First-principles data

At the DFT-PBEsol level, the band of the bend of GeH bonded to Si (one mode per cell) at the reacting site after the step GeH3* → GeH* + H2(g) (at two bonded surface atoms (Si-GeH3 and Si-H)) on (110)-oriented silicon with hydrogen surface termination outside the reaction site (computational cell 1.3 nm² in area) (remark: the product may have lower forms) shows a wave number (harmonic) of 507 cm^-1. According to r2SCAN+rVV10, a gain peak (mostly the rock of CH3 bonded to O) in the infrared difference spectrum (after less before, reacting groups only, field normal to the surface, 20 cm-1 line width) of the step O-H* + SiPh(OMe)3 → O-SiPh(OMe)2* + MeOH on amorphous SiO2 with 4.1 OH per nm² (1.5 nm² cell) (remark: such values missed their lab check in r2SCAN+rVV10; one small patch, and a learned potential made the glass; the product may have lower forms) has a wave number (harmonic) of 1206 cm^-1. At the DFT-PBEsol level, the band of the O-H stretch of hydrogen-bonded OH bonded to two Al (the 3rd highest in wavenumber of 4 such; one mode per cell) at the reacting site before the step O-H* + O-MoF5* → (O)2MoF4* + HF (earlier: MoF6 binds at O-H and loses F as HF) on hydroxylated α-Al2O3(0001), with 15.3 bridging OH per nm² (1.4 nm² cell) (remark: such values missed their lab check in r2SCAN+rVV10) shows a wave number (harmonic) of 3465 cm^-1. At the rev-vdW-DF2 level, the band of the O-H stretch of weakly hydrogen-bonded OH bonded to Al (the higher in wavenumber of 2 such; one mode per cell) on OH/H$_{2}$O-terminated AlN(0001) (3:1 ratio, all surface Al atoms capped) (computational cell 1.0 nm² in area) (remark: the slab has an unscreened polarization field) shows a wave number (harmonic) of 3682 cm^-1. At the DFT-PBEsol level, the band of the symmetric N-H stretch of weakly hydrogen-bonded NH2 bonded to Si (4 modes per cell) at the reacting site before the step N-MoF5* + NH3 → N-MoF4(NH2)* + HF (earlier: MoF6 binds at N-H and loses F as HF; one surface proton had also moved) on NH$_{2}$/NH-terminated β-Si$_{3}$N$_{4}$(0001) (6.0 NH$_{2}$ nm⁻², 6.0 NH nm⁻²) (computational cell 1.5 nm² in area) (remark: such values missed their lab check in r2SCAN+rVV10) shows an intensity-weighted average harmonic wavenumber of 3408 cm^-1. At the RPBE at r2SCAN's lattice level, a magnesium–carbon defect pair ($\mathrm{Mg_{Si}}$–$\mathrm{C_{i}}$) in 4H-carborundum (4H polytype, charge -2, Cs symmetry, local vibrational mode: the highest of 3, mainly a stretch of C-C) shows a wave number within the harmonic approximation of 1574 cm^-1. According to PBEsol at r2SCAN's lattice, Sc on Hf's site next to interstitial H in monoclinic HfO2 in P21/c (charge 0, C1 symmetry, local vibrational mode: the highest of 3, mainly a stretch of O-H) (remark: rough, as the stretch pulls hard on its neighbours) has a wave number within the harmonic approximation of 3015 cm^-1. According to DFT-r2SCAN, a sulfur–oxygen defect pair ($\mathrm{S_{Ge}}$–$\mathrm{O_{i}}$) in germanium-I (at the measured lattice, charge 0, C1 symmetry, local vibrational mode: the 4th highest of 4) has a wave number within the harmonic approximation of 311 cm^-1 and a harmonic frequency with ³⁴S substituted for the defect's ³²S of 308 cm^-1.